First-principles data

With ωB97M-V/SMD//B3LYP-D4, we obtain for the aqueous-phase attack of the OH⁻ ion that cleaves the Si–N bond of Si(OH)₃-NHSi(NH₂)₃ (a cluster representing silicon nitride) (explicit solvation by 3 further H2O, 1 mol dm⁻³ etchant, by an associative mechanism) (remark: this method missed its lab check) a Gibbs free energy of the product complex relative to the separated reactants at 25 °C of -39.5 kJ/mol.
Calculations on the aqueous-phase reaction of HF₂⁻ with SiH(SiH₃)₂-SiH₃ (Si cluster model) that breaks the Si-Si bond (explicit solvation by 2 further H2O, 1 mol dm⁻³ etchant, by an associative mechanism) with DLPNO-CCSD(T)/CBS//B3LYP-D4 plus ωB97M-V/SMD solvation (remark: this method missed its lab check) yield a Gibbs free energy of the product complex relative to the separated reactants at 25 °C of -46.2 kJ/mol.
Calculations on the Si–O bond-breaking step in the wet etching of SiO₂ (modeled by the Si(OSiH₃)(OH)₂-OH cluster) by aqueous HF with H₃PO₄ (3 more waters included explicitly, 1 mol dm⁻³ etchant with its components already associated, proceeds associatively) with LC-ωPBE-D3(BJ)/SMD//B3LYP-D4 (remark: this method missed its lab check) yield a Gibbs free energy of the product complex relative to the separated reactants at 25 °C of 8.6 kJ/mol.
With ωB97M-V/SMD//B3LYP-D4, we obtain for Si–N bond scission by N(CH₃)₄⁺/OH⁻ in water for the Si(NH₂)₂(OH)-NH₂ cluster model of silicon nitride (3 more waters included explicitly, 1 mol dm⁻³ etchant with its components already associated, proceeds associatively) (remark: this method missed its lab check) a Gibbs free energy of the product complex relative to the separated reactants at 25 °C of -49.0 kJ/mol.
With LC-ωPBE-D3(BJ)/SMD//B3LYP-D4, we obtain for the aqueous cleavage of the Zr-O bond of Zr(OSiH3)2(OH)-OSiH3 (a cluster model of a silicate of Zr) by F⁻ (3 further explicit waters, etchant at 1 mol/L, a path on which the metal first binds the new group) (remark: this method missed its lab check; includes the metal's uptake of water; the metal may hold too few waters; forms with a further bridge, which can be much lower, were left out) a Gibbs free energy of the product complex relative to the separated reactants at 25 °C of -23.5 kJ/mol.
With ωB97M-V/C-PCM//B3LYP-D4, we obtain for the aqueous cleavage of the Si-O bond of SiH2(OSiH3)-OSiH3 (a cluster model of hydrogen silsesquioxane) by H3PO4 (3 further explicit waters, etchant at 1 mol/L, associative path) (remark: this method missed its lab check) a Gibbs free energy of the product complex relative to the separated reactants at 25 °C of 27.7 kJ/mol.
With r2SCAN-D4/SMD//B3LYP-D4, we obtain for the aqueous cleavage of the Si-Ge bond of Si(GeH3)(OH)2-GeH3 (a cluster model of SiGe) by F⁻ (2 further explicit waters, etchant at 1 mol/L, associative path) (remark: this method missed its lab check) a Gibbs free energy of the product complex relative to the separated reactants at 25 °C of -79.6 kJ/mol.
Calculations on the cleavage of the B–O bond in the borosilicate glass model cluster B(OH)₂-OSi(OH)₃ by aqueous HCl (3 more waters included explicitly, 1 mol dm⁻³ etchant with its components already associated, proceeds associatively) with ωB97M-V/SMD//B3LYP-D4 (remark: this method missed its lab check) yield a Gibbs free energy of the product complex relative to the separated reactants at 25 °C of 56.5 kJ/mol.
With ωB97M-V/C-PCM//B3LYP-D4, we obtain for NH₄⁺-assisted cleavage by F⁻ of the Si–O bond in a Si(OSiH₃)(OH)₂-OH cluster representing SiO₂ in water (3 more waters included explicitly, 1 mol dm⁻³ etchant with its components already associated, proceeds associatively) (remark: this method missed its lab check) a Gibbs free energy of the product complex relative to the separated reactants at 25 °C of 18.1 kJ/mol.
With LC-ωPBE-D3(BJ)/SMD//B3LYP-D4, we obtain for HCl-assisted H₂O₂ oxidation of the Si–H bond in Si(SiH₃)₂(OH)-H in water (Si cluster model) (multi-step oxidation pathway, 3 extra explicit waters, 1 mol L⁻¹ pre-associated etchant) (remark: this method missed its lab check) a Gibbs free energy of the product complex relative to the separated reactants at 25 °C of -430.6 kJ/mol.
With r2SCAN-D4/SMD//B3LYP-D4, we obtain for the wet-etch step in which H₃PO₄ in water breaks the Si-O bond of the SiO₂ cluster model Si(OH)₂F-OSiH₃ (without additional explicit water molecules, etchant 1 mol L⁻¹, associative route) (remark: this method missed its lab check) a Gibbs free energy of the product complex relative to the separated reactants at 25 °C of 29.1 kJ/mol.
Calculations on aqueous hydrolysis of the Si-O bond joining SiF₃ and OSi(CH₃)₃ in a silylated-oxide or low-k-film cluster model, with water as the only reagent (3 additional explicit water molecules, pure water, associative mechanism) with r2SCAN-D4/SMD//B3LYP-D4 (remark: this method missed its lab check) yield a Gibbs free energy of the product complex relative to the separated reactants at 25 °C of 17.1 kJ/mol.
Calculations on B-O bond cleavage in BF₂-OSi(OH)₃ (a borosilicate glass cluster model) by H₃PO₄ with H₃O⁺ in aqueous solution (3 more waters included explicitly, 1 mol dm⁻³ etchant with its components already associated, proceeds associatively) with PBE0-D3(BJ)/SMD//B3LYP-D4 (remark: this method missed its lab check) yield a Gibbs free energy of the product complex relative to the separated reactants at 25 °C of -10.2 kJ/mol.
With ωB97M-V/SMD//B3LYP-D4, we obtain for the aqueous cleavage of the Al-O bond of [Al(OH)3-OSi(OH)3]⁻ (a cluster model of a silicate of Al) by HF2⁻ (3 further explicit waters, etchant at 1 mol/L, a path on which the metal first binds the new group) (remark: this method missed its lab check; continuum solvation is poor at so high a charge; includes the metal's uptake of water; the metal may hold too few waters; forms with a further bridge, which can be much lower, were left out) a Gibbs free energy of the product complex relative to the separated reactants at 25 °C of -15.6 kJ/mol.
With LC-ωPBE-D3(BJ)/SMD//B3LYP-D4, we obtain for the aqueous cleavage of the Si-B bond of Si(OH)3-BH3⁻ (a cluster model of boron-doped silicon) by F⁻ (3 extra explicit H2O, [etchant] = 1 M, dissociative mechanism) (remark: this method missed its lab check; continuum solvation is poor at so high a charge) a Gibbs free energy of the product complex relative to the separated reactants at 25 °C of -55.3 kJ/mol.
With r2SCAN-D4/SMD//B3LYP-D4, we obtain for the aqueous cleavage of the Sc-O bond of Sc(OH)2(H2O)-OSi(OH)3 (a cluster model of a silicate of Sc) by HCl (3 further explicit waters, etchant at 1 mol/L, its parts already together, a path on which the metal first binds the new group) (remark: this method missed its lab check; includes the metal's uptake of water; the metal may hold too few waters; forms with a further bridge, which can be much lower, were left out) a Gibbs free energy of the product complex relative to the separated reactants at 25 °C of -69.4 kJ/mol.
Calculations on aqueous-phase Si-N cleavage by HF + HCl in Si(NH₂)(OH)₂-N(SiH₃)₂ (SiN cluster model) (3 more waters included explicitly, 1 mol dm⁻³ etchant with its components already associated, proceeds associatively) with LC-ωPBE-D3(BJ)/SMD//B3LYP-D4 (remark: this method missed its lab check) yield a Gibbs free energy of the product complex relative to the separated reactants at 25 °C of -82.3 kJ/mol.
Calculations on the aqueous cleavage of the Zn-O bond of Zn(OH)(H2O)2-OIn(OH)2(H2O) (a cluster model of an oxide of In, Ga, Zn or Sn, such as IGZO or ITO) by H2O2 (keeping its O-O bond) (microsolvated by 3 extra waters, 1 mol/L etchant, metal binds the entering ligand first) with PBE0-D3(BJ)/SMD//B3LYP-D4 (remark: this method missed its lab check; includes the metal's uptake of water; the metal may hold too few waters; forms with a further bridge, which can be much lower, were left out) yield a Gibbs free energy of the product complex relative to the separated reactants at 25 °C of 7.6 kJ/mol.
Calculations on the wet hydrolysis step breaking the Si–C bond of SiF₃–CH₂NH₂, a low-k film cluster model with or without prior plasma exposure (3 additional explicit water molecules, pure water, associative mechanism) with PBE0-D3(BJ)/SMD//B3LYP-D4 (remark: this method missed its lab check) yield a Gibbs free energy of the product complex relative to the separated reactants at 25 °C of -155.2 kJ/mol.
With LC-ωPBE-D3(BJ)/SMD//B3LYP-D4, we obtain for the aqueous-phase reaction of OH⁻ with SiF₃-SiH₂OH (Si cluster model) that breaks the Si-Si bond (explicit solvation by 3 further H2O, 1 mol dm⁻³ etchant, by an associative mechanism) (remark: this method missed its lab check) a Gibbs free energy of the product complex relative to the separated reactants at 25 °C of -183.2 kJ/mol.
With PBE0-D3(BJ)/SMD//B3LYP-D4, we obtain for the oxidation of the Ge–Si bond in the SiGe cluster model GeH₂(SiH₃)-SiH₃ by H₂O₂ in aqueous solution (with 6 extra water molecules treated explicitly, 1 mol L⁻¹ etchant, oxidation via a multistep mechanism) (remark: this method missed its lab check) a Gibbs free energy of the product complex relative to the separated reactants at 25 °C of -373.6 kJ/mol.
With ωB97M-V/SMD//B3LYP-D4, we obtain for H₃PO₄-promoted Si–N hydrolysis of the silicon nitride model cluster SiF₃-NHSi(OH)₃ in water (explicit solvation by 3 further H2O, 1 mol dm⁻³ etchant, by an associative mechanism) (remark: this method missed its lab check) a Gibbs free energy of the product complex relative to the separated reactants at 25 °C of -39.7 kJ/mol.
With LC-ωPBE-D3(BJ)/SMD//B3LYP-D4, we obtain for the aqueous cleavage of the Si-N bond of Si(OH)3-NHSi(OH)3 (a cluster model of silicon nitride) by water (helped by NH3) (3 further explicit waters, etchant at 1 mol/L, associative path) (remark: this method missed its lab check) a Gibbs free energy of the product complex relative to the separated reactants at 25 °C of -14.0 kJ/mol.
Calculations on the aqueous-phase attack of the HF₂⁻ ion that cleaves the Si–N bond of Si(OH)₃-NHSiH₃ (a cluster representing silicon nitride) (explicit solvation by 2 further H2O, 1 mol dm⁻³ etchant, by an associative mechanism) with PBE0-D3(BJ)/SMD//B3LYP-D4 (remark: this method missed its lab check) yield a Gibbs free energy of the product complex relative to the separated reactants at 25 °C of -30.2 kJ/mol.